Bi substituting for Mo (next to 2 Se and 4 Te) in MoSeTe (Pmma) (1 in 8) was studied in LDA (remark: doubtful), where its total magnetization of the cell equals 0.499 μB and its maximum local spin moment equals 0.091 μB.
Within HSE06@PBE, the (010) face of SnGeO4 (Cmmm, no. 65) (thickness t = 13.1 Å) is found to have a theoretical smallest valence-to-conduction band gap at the same k-point of 2.606 eV.
The (11-20) face of Al2NP (R3m, no. 160) (thickness t = 8.6 Å) was studied in rSCAN (remark: doubtful: it includes the strain energy of another functional's geometry), where its surface energy per unit area equals 0.5 J/m2.
Ti2Sn2S7Se (Cm, no. 8) was studied in PBE+D3(BJ), where its avg. interlayer spacing equals 5.601 Å.